formula	space group	case	theory	result
HfRh4Zn2Si	P4/mmm	-	HSE06 hybrid DFT	wavenumber of the lowest-lying optical phonon at the Brillouin zone centre (negative if imaginary) 101.7 1/cm
strontium oxide SrO3	Aea2	at 10 GPa	DD-PBE0	calculated VBM–CBM gap 6.43 eV
Sc5Co4Ni	P4/mmm	+1.6% uniaxial strain along [100]	DFT-LDA	electronic DOS in a window of about ±0.2 eV centered on the Fermi energy 0.677 states/eV per atom; largest single-site spin moment (m_max) 0.039 μB
Ga2Cu2SeTe3	C2	-	revPBE0+SOC	mean atomic volume 26.7 Å³/atom